ScIn₂ intermetallic (space group Cmmm), (131) facet
functional: r2SCAN
r2SCAN-calculated energy of nondissociative adsorption of H₂O: -0.86 eV